DFT results

We ran r2SCAN with semicore states on an In atom (bonded to 5 O at 2.09 to 2.19 Å) in a-InGaZnO$_4$ (cooling rate 3 K/ps) (melt-quench model no. 8, without defects) (remark: such values missed their lab check, which had only other elements; a learned potential made the glass; the sign means little, as η is near 1) and found that its C_Q (e²qQ/h) of ¹¹⁵In is 174 MHz.